- Mg-Sc-Ag compound Mg2ScAg3 in P4/mmm: r2SCAN N(E) within ~0.4 eV of EF 0.461 states/eV per atom, maximum zone-centre phonon frequency ω_max of the modelled cell 244.6 cm^-1